Simulation summary

Formula  Space group  Theory  Calculated onset above band gap [eV]  Onset of direct absorption at 10 per μm [eV]  Direct absorption at 589 nm [per μm]  Efficiency of an ideal solar cell 0.5 μm thick by direct absorption [%]
trigonal KLi2AcAs2  P-3m1, No. 164  r²SCAN+rVV10 shifted to the HSE06 gap  0.39  2.17  5.5  18.1
tetragonal LiAuIn2Se4  I-42m, No. 121  r²SCAN+rVV10 shifted to the HSE06 gap  0.05  2.38  7.2  31.3